DFT results

When calcium iridium platinum silicide (CaIrPtSi₂) in Cmme, no. 67 is calculated with MS1, the density of states within about 0.4 eV of the Fermi level is 0.351 states/eV per atom.
When substitutional Hf on the Ti site in zirconium titanium nitride (Zr₅TiN₆) in P3̄m1, no. 164 (1-in-4 replacement) is calculated with r2SCAN+SOC, the density of states within about 0.4 eV of the Fermi level is 0.330 states/eV per atom.
We ran rSCAN on Zr₅Ru₆Al intermetallic in Immm, no. 71 and found that its density of states within about 0.4 eV of the Fermi level is 0.264 states/eV per atom.
We ran MS0 on indium gallium telluride (InGa₂Te₄) in I4̄, no. 82 and found that its density of states within about 0.4 eV of the Fermi level is 0.477 states/eV per atom.
When substitutional Mn on the Cu site in lautite (AsCuS) (1-in-8 replacement) is calculated with r2SCAN meta-GGA, the density of states within about 0.4 eV of the Fermi level is 0.131 states/eV per atom, the spin polarisation near the Fermi level is -17.68 %, the net spin moment of the cell is 4.803 μB and the largest spin moment on one atom is 4.218 μB.
We ran DFT (PBEsol) on substitutional Ge on the Si site in cobalt silicide (CoSi₄) in I4/mmm, no. 139 (1-in-20 replacement) and found that its density of states within about 0.4 eV of the Fermi level is 0.285 states/eV per atom.
When a neutral S vacancy (next to 2 Co, 1 Cu and 1 Ni) in CuCoNiS4 in Imma (28-atom cell) is calculated with DFT-LDA, the density of states within about 0.4 eV of the Fermi level is 0.493 states/eV per atom.
When a neutral Ag-on-Sc antisite (next to 7 Ag, 1 Ir and 6 Sc) in Sc₆IrAg₅ intermetallic in Immm, no. 71 (periodic cell with 24 atoms) is calculated with DFT (PBEsol), the density of states within about 0.4 eV of the Fermi level is 0.735 states/eV per atom.
When substitutional Pt on the Co site in Zr₂Co₃Al intermetallic in P6₃/mmc, no. 194 (dopant: Pt, 5.56%) is calculated with HSE06 hybrid DFT (remark: doubtful: the average over energy may be far from the value at the Fermi level itself, and can even change the other way), the density of states within about 0.4 eV of the Fermi level is 0.514 states/eV per atom.
We ran r2SCAN+SOC on orthorhombic Cu2GeSe3 in Imm2 and found that its density of states within about 0.4 eV of the Fermi level is 0.172 states/eV per atom.
We ran SOGGA on Nb4W3Mo4 in C2/m and found that its density of states within about 0.4 eV of the Fermi level is 0.547 states/eV per atom.
We ran DFT (PBEsol) on substitutional Sb on the P site (site 3 of 5) in molybdenum phosphide (Mo₈P₅) in Pm, no. 6 (1-in-10 replacement) and found that its density of states within about 0.4 eV of the Fermi level is 0.620 states/eV per atom.
We ran r2SCAN meta-GGA on a neutral Ta-on-vanadium antisite in tantalum niobium vanadium nitride (TaNb₂VN₄) in P6̄m2, no. 187 (periodic cell with 32 atoms) and found that its density of states within about 0.4 eV of the Fermi level is 0.125 states/eV per atom.
We ran DFT (PBEsol) on a neutral W-on-Ir antisite in Nb₆WIr intermetallic in Amm2, no. 38 (periodic cell with 32 atoms) and found that its density of states within about 0.4 eV of the Fermi level is 0.770 states/eV per atom.
We ran optB88-vdW on Pd₁₂In₃Sn intermetallic in P4/mmm, no. 123 and found that its density of states within about 0.4 eV of the Fermi level is 0.712 states/eV per atom.
We ran MS-PBEl on the neutral B vacancy in lutetium iridium boride (LuIr₃B₂) in P6/mmm, no. 191 (periodic cell with 36 atoms) and found that its density of states within about 0.4 eV of the Fermi level is 0.350 states/eV per atom.
When substitutional Sr on the Ba site (site 2 of 3) in barium lanthanum sulfide (Ba₅La₃S₈) in R3̄m, no. 166 (1-in-10 replacement) is calculated with HSEsol, the density of states within about 0.4 eV of the Fermi level is 0.277 states/eV per atom.
We ran DFT (PBEsol) on substitutional F on the O site (4-fold site) in iron copper oxide (FeCu₃O₆) in Cmmm, no. 65 (1-in-18 replacement) (remark: not the ground state) and found that its density of states within about 0.4 eV of the Fermi level is 0.609 states/eV per atom, its spin polarisation near the Fermi level is 5.19 %, its net spin moment of the cell is 9.47 μB and its largest spin moment on one atom is 2.912 μB.
We ran r2SCAN meta-GGA on the neutral Zr vacancy in zirconium niobium nickel phosphide (ZrNbNiP) in P2₁/m, no. 11 (periodic cell with 32 atoms) and found that its density of states within about 0.4 eV of the Fermi level is 0.720 states/eV per atom.
We ran DFT-LDA on Au2Cu4Sn3Bi3 in P3m1 and found that its density of states within about 0.4 eV of the Fermi level is 0.415 states/eV per atom.
We ran r2SCAN meta-GGA on vanadium cobalt arsenide (VCoAs) in Pnma, no. 62 and found that its density of states within about 0.4 eV of the Fermi level is 0.608 states/eV per atom, its spin polarisation near the Fermi level is 28.87 % and its largest spin moment on one atom is 1.207 μB.
When L11 AgPd in R3̄m, no. 166 is calculated with DFT (PBEsol), the density of states within about 0.4 eV of the Fermi level is 0.498 states/eV per atom.
When a neutral Mo-on-Nb antisite (site 2 of 4) in Nb₇Mo intermetallic in P4/mmm, no. 123 (periodic cell with 32 atoms) is calculated with DFT (PBEsol), the density of states within about 0.4 eV of the Fermi level is 1.196 states/eV per atom.
We ran DFT (PBEsol) on In substituting for Ge (site 2 of 3) in SnGe3Si10 in R3m (1 in 9) and found that its density of states within about 0.4 eV of the Fermi level is 0.091 states/eV per atom.
We ran DFT (PBEsol) on the neutral C vacancy (next to 6 Nb) in hafnium tantalum niobium carbide (Hf₂TaNb₃C₆) in P3̄m1, no. 164 (periodic cell with 48 atoms) and found that its density of states within about 0.4 eV of the Fermi level is 0.305 states/eV per atom.
When hafnium ruthenium platinum silicide (HfRuPtSi₂) in I4̄m2, no. 119 is calculated with DFT (PBEsol), the density of states within about 0.4 eV of the Fermi level is 0.366 states/eV per atom.
We ran AM05 on Ti₈Sn intermetallic in I4/mmm, no. 139 and found that its density of states within about 0.4 eV of the Fermi level is 1.338 states/eV per atom.
When O substituting for C (site 1 of 2) in TaNb2CN2 in P3m1 (1 in 8) is calculated with r2SCAN meta-GGA, the density of states within about 0.4 eV of the Fermi level is 0.287 states/eV per atom.
We ran MS1 on MoNbS₂Se₂ in C2/m, no. 12 and found that its density of states within about 0.4 eV of the Fermi level is 0.503 states/eV per atom.
We ran HSE06 hybrid DFT on a neutral H interstitial in Ti₂NbRuAl₄ intermetallic in Pmmm, no. 47 (periodic cell with 32 atoms) and found that its density of states within about 0.4 eV of the Fermi level is 0.478 states/eV per atom.
We ran HSE06 hybrid DFT on the neutral Al vacancy (site 3 of 3) in Ba₂Ag₃InAl₄ intermetallic in P4̄m2, no. 115 (periodic cell with 30 atoms) and found that its density of states within about 0.4 eV of the Fermi level is 0.459 states/eV per atom.
When Co2AlSi2 in P-3m1 is calculated with OFR2, the density of states within about 0.4 eV of the Fermi level is 0.334 states/eV per atom.